{"formula": "LaAgZnAs2", "sg": "P3m1, No. 156", "case": "(11-20) facet, 8.6 Å film", "xc": "PET-MAD-S 1.6 (machine-learned potential)", "surface energy per unit area [J/m²]": 0.75}
{"formula": "D03 Fe3Ga", "sg": "Fm-3m", "case": "(110) surface, 6.0 Å film", "xc": "GGA-PBEsol", "surface energy per unit area [J/m²]": 2.25}